Task: estimate the r²SCAN result for an ordered alloy formed by replacing 1 out of every 16 Si atoms with Sb in Si (silicon) (space group Fd3̄m, #227) (F4̄3m Si₁₅Sb cell, zero net charge, (111)[112̄] shear deformation with all other strains free to relax) (remark: on a k-mesh that may miss the band edges).
Answer: calculated band gap (from the highest filled to the lowest empty level, so zero if the guest adds carriers, at 0% shear strain) 0.00 eV, calculated band gap (from the highest filled to the lowest empty level, so zero if the guest adds carriers, at 1.4% shear strain) 0.00 eV, calculated band gap (from the highest filled to the lowest empty level, so zero if the guest adds carriers, at 3.5% shear strain) 0.00 eV, calculated band gap (from the highest filled to the lowest empty level, so zero if the guest adds carriers, at 7% shear strain) 0.00 eV, calculated band gap (from the highest filled to the lowest empty level, so zero if the guest adds carriers, at 10.5% shear strain) 0.00 eV and calculated band gap (from the highest filled to the lowest empty level, so zero if the guest adds carriers, at 14% shear strain) 0.00 eV